Calculated properties

According to PET-MAD-S 1.6 (machine-learned potential), Y4SeS4 in C2/m (remark: without LO-TO splitting) has a highest zone-center phonon frequency of 302 cm-1.
At the EAM (force field) level, Ti3Ta2 in C2/m (remark: without LO-TO splitting) shows a highest zone-center phonon frequency of 268 cm-1.